Computed values

Task: estimate the r2SCAN+rVV10 result for ScInTe3 (R3m, rhombohedral) (temperature: 300).
Answer: lattice contribution to the c-axis thermal conductivity at 300 K from Boltzmann transport theory at the r2SCAN level 1.38 W/(m K)